DFT results

formula; space group; measured; theory; formation enthalpy [eV per atom]
YB4 (yttrium tetraboride); No. 127; formation enthalpy -261.7 kJ/mol, or -0.5425 eV/atom (UB4 type, 298 K, reaction calorimetry with Pt); r2SCAN; -0.66
CaNiSi2; Cmcm; -; r2SCAN; -0.61
Ag8Sn3; No. 12; -; r2SCAN; 0.05
Sr3Ga2O6; No. 148; -; PBE0; -2.48
TaNb4C4; No. 8; -; r2SCAN; -0.69
Fe7Ge3; No. 12; -; r²SCAN+rVV10; -0.03
AgZnGaTe3; No. 21; -; r²SCAN+rVV10; -0.36
MgHgS2; P-4m2; -; r²SCAN+rVV10; -0.92